{"compound": "Al3 Ni2", "space_group": "Cmmm", "method": "r2SCAN", "density of states within about 0.2 eV of the Fermi level [states/eV per atom]": 0.376}
{"compound": "Al2B2P3As", "space_group": "P3m1", "method": "LDA", "density of states within about 0.2 eV of the Fermi level [states/eV per atom]": 0.075}
{"compound": "tungsten digermanide", "space_group": "I4/mmm", "system": "-1% isotropic strain within the (001) plane", "method": "WC+SOC", "density of states within about 0.2 eV of the Fermi level [states/eV per atom]": 0.294, "mean Fermi velocity [10⁵ m/s]": 4.544}
{"compound": "Br3 Cu1", "space_group": "C2/m", "method": "LDA", "density of states within about 0.2 eV of the Fermi level [states/eV per atom]": 1.330}
{"compound": "BaLaCuO4", "space_group": "I4mm", "system": "+1% biaxial strain in the (001) plane", "method": "HSE06", "remark": "doubtful: it relaxed to a cell whose proportions differ from the given one's by over 8%", "density of states within about 0.2 eV of the Fermi level [states/eV per atom]": 0.271, "energy relative to the unstrained cell [meV/atom]": 1.349, "mean in-plane stress, positive in tension [GPa]": 1.597}
{"compound": "C1 Nb2 Pd1", "space_group": "R-3m", "method": "PBEsol", "density of states within about 0.2 eV of the Fermi level [states/eV per atom]": 0.662, "mean Fermi velocity [10⁵ m/s]": 4.224, "shear modulus (Hill average) [GPa]": 78.81, "Young's modulus (Hill average) [GPa]": 211.0, "elastic constant C11 [GPa]": 355.8, "elastic constant C12 [GPa]": 154.5}
{"compound": "Au4 Ba1 In1 Zn1", "space_group": "I-4m2", "method": "PBEsol", "density of states within about 0.2 eV of the Fermi level [states/eV per atom]": 0.369, "shear modulus (Hill average) [GPa]": 25.39, "Young's modulus (Hill average) [GPa]": 69.52, "elastic constant C11 [GPa]": 129.8, "elastic constant C12 [GPa]": 81.63, "elastic constant C13 [GPa]": 56.41}
{"compound": "C1 Si3 Sn2", "space_group": "Imm2", "system": "-0.75% isotropic strain within the (100) plane", "method": "r2SCAN", "density of states within about 0.2 eV of the Fermi level [states/eV per atom]": 0.104, "energy relative to the unstrained cell [meV/atom]": 1.250, "mean in-plane stress, positive in tension [GPa]": -1.421}
{"compound": "hexagonal Pd2Ge", "space_group": "P-62m", "system": "-3% biaxial strain in the (0001) plane, other dimensions held", "method": "LAK", "density of states within about 0.2 eV of the Fermi level [states/eV per atom]": 0.209, "energy relative to the unstrained cell [meV/atom]": 30.17, "mean in-plane stress, positive in tension [GPa]": -10.91}
{"compound": "germanium", "method": "GFN1-xTB (tight binding)", "density of states within about 0.2 eV of the Fermi level [states/eV per atom]": 0.023}
{"compound": "In1 La1 N4 Sc2", "space_group": "Pmmm", "system": "in the unit cell of YSc2InN4", "method": "r2SCAN", "density of states within about 0.2 eV of the Fermi level [states/eV per atom]": 0.040}
{"compound": "Mg1 Sn1 Zr6", "space_group": "P-6m2", "method": "r2SCAN", "density of states within about 0.2 eV of the Fermi level [states/eV per atom]": 0.697}